Task: estimate the r²SCAN result for RbMnCl3 (space group P4/mbm) (remark: not the ground state; doubtful).
Answer: hole conductivity effective mass (directional harmonic mean) 0.594 m_e

Task: estimate the PBEsol result for BaSrZr2O6 (space group Imm2) (remark: doubtful).
Answer: hole conductivity effective mass (directional harmonic mean) 2.434 m_e

Task: estimate the PBEsol result for Mg3Zn2SSe4 (space group C2).
Answer: hole conductivity effective mass (directional harmonic mean) 0.410 m_e, shear modulus (VRH average) 19.75 GPa, modulus of elasticity (Hill average) 53.05 GPa, maximum zone-centre phonon frequency ω_max of the modelled cell 328.0 cm-1, mixing enthalpy with respect to I-4 Zn5SSe4 and I-4 Mg5SSe4 12.75 meV per atom and Poisson's ratio (Hill) 0.343

Q: What does GLLB-SC give for a sheet of LiZnCl3 (space group Cmc21) (3 layers)?
A: The hole conductivity effective mass (directional harmonic mean) is 4.687 m_e.

Task: estimate the vdW-DF-C09 result for Ba3SrNb2O9 (space group P-3m1) (remark: doubtful).
Answer: hole conductivity effective mass (directional harmonic mean) 1.706 m_e

Task: estimate the LDA result for MgZn4S3Te2 (space group R3m) (remark: doubtful: the gap is so narrow that the bands may be inverted).
Answer: hole conductivity effective mass (directional harmonic mean) 0.318 m_e

Q: What does optB88-vdW give for TiSi3C4 (space group Cm)?
A: The hole conductivity effective mass (directional harmonic mean) is 1.264 m_e.

Q: What does PBEsol give for WO3 (space group R-3c) (remark: doubtful)?
A: The hole conductivity effective mass (directional harmonic mean) is 1.880 m_e.

Task: estimate the HISS result for MnTiF6 (space group Fm-3m) (remark: doubtful).
Answer: hole conductivity effective mass (directional harmonic mean) 1.509 m_e

Q: What does HSE06 give for Y4N2STeSe (space group Cm) (remark: doubtful)?
A: The hole conductivity effective mass (directional harmonic mean) is 0.447 m_e.

Task: estimate the PBEsol result for LiIn5S4Se4 (space group P-42m) (remark: doubtful).
Answer: hole conductivity effective mass (directional harmonic mean) 0.381 m_e

Q: What does r²SCAN+D3(BJ) give for an atomically thin sheet of LaH2I (space group R-3m) (2 layers thick)?
A: The hole conductivity effective mass (directional harmonic mean) is 2.090 m_e.

Q: What does mTASK give for an atomically thin sheet of TiSnPtS6 (space group R3) (3 layers thick) (remark: doubtful)?
A: The hole conductivity effective mass (directional harmonic mean) is 0.786 m_e.

Task: estimate the PBEsol result for YTaN2O (space group Pmc2_1) (remark: doubtful).
Answer: hole conductivity effective mass (directional harmonic mean) 2.158 m_e

Task: estimate the r²SCAN result for Ga6Al2As7Sb (space group Cm).
Answer: hole conductivity effective mass (directional harmonic mean) 0.177 m_e

Q: What does r²SCAN+rVV10 give for NbV3O10 (space group Pm)?
A: The hole conductivity effective mass (directional harmonic mean) is 2.074 m_e.

Task: estimate the LDA result for ScAsS3 (space group P2_1/m).
Answer: hole conductivity effective mass (directional harmonic mean) 0.643 m_e

Task: estimate the PBEsol result for Ca6MoWO12 (space group R-3) (remark: doubtful).
Answer: hole conductivity effective mass (directional harmonic mean) 3.303 m_e

Q: What does PBEsol+D3(BJ)+SOC give for La4SiGeBr4 (space group P2/m) (remark: doubtful: the gap is so narrow that the bands may be inverted)?
A: The hole conductivity effective mass (directional harmonic mean) is 0.732 m_e.

Task: estimate the PBEsol result for TlHgInBr5Cl (space group P1) (remark: doubtful: this method may have relaxed the cell to another structure than the given one).
Answer: hole conductivity effective mass (directional harmonic mean) 0.797 m_e, shear modulus (VRH average) 4.88 GPa and modulus of elasticity (Hill average) 13.34 GPa

Task: estimate the r²SCAN+D3(BJ) result for Hf2PtSe4TeS (space group Cm) (remark: doubtful).
Answer: hole conductivity effective mass (directional harmonic mean) 0.255 m_e

Task: estimate the LAK result for ScInS2 (space group R-3m).
Answer: hole conductivity effective mass (directional harmonic mean) 0.327 m_e

Task: estimate the HISS result for Cs2HOCl (space group P2_1/m) (remark: doubtful).
Answer: hole conductivity effective mass (directional harmonic mean) 3.295 m_e

Q: What does PBEsol give for TiSi2C3 (space group P3m1)?
A: The hole conductivity effective mass (directional harmonic mean) is 0.744 m_e, the shear modulus (VRH average) is 80.42 GPa, the modulus of elasticity (Hill average) is 212.7 GPa, the stiffness matrix element C11 is 390.3 GPa and the stiffness matrix element C12 is 114.0 GPa.

Q: What does TASK give for an atomically thin sheet of PtS2 (space group R-3m) (2 layers thick)?
A: The hole conductivity effective mass (directional harmonic mean) is 0.947 m_e.

Task: estimate the rMGGAC result for CrS2 (space group R3m).
Answer: hole conductivity effective mass (directional harmonic mean) 1.525 m_e

Q: What does r²SCAN give for CdHgZn6Te7Se (space group Cm)?
A: The hole conductivity effective mass (directional harmonic mean) is 0.271 m_e and the mixing enthalpy with respect to Cm CdHgZn6Te8 and Cm CdHgZn6Se8 is 10.04 meV per atom.

Q: What does PBEsol give for Al5InGa2P2As6 (space group Cm)?
A: The hole conductivity effective mass (directional harmonic mean) is 0.214 m_e and the mixing enthalpy with respect to P3m1 In3GaPAs3 and P3m1 Al3GaPAs3 is 1.597 meV per atom.

Task: estimate the PBEsol result for ordered In0.5Al0.5S (space group C2).
Answer: hole conductivity effective mass (directional harmonic mean) 1.185 m_e, shear modulus (VRH average) 8.12 GPa, modulus of elasticity (Hill average) 18.42 GPa, Poisson's ratio (Hill) 0.135 and polycrystalline longitudinal sound velocity 2.397 km s⁻¹

Task: estimate the r²SCAN+rVV10 result for an atomically thin sheet of InPbClI2 (space group Cmcm) (3 layers thick).
Answer: hole conductivity effective mass (directional harmonic mean) 0.864 m_e

Q: What does r²SCAN give for Rb4RhO4 (space group C2/m) (remark: doubtful)?
A: The hole conductivity effective mass (directional harmonic mean) is 5.873 m_e.

Q: What does r²SCAN give for NaLiMnBr4 (space group I-4) (remark: doubtful: two programs disagree under PBEsol)?
A: The hole conductivity effective mass (directional harmonic mean) is 2.302 m_e.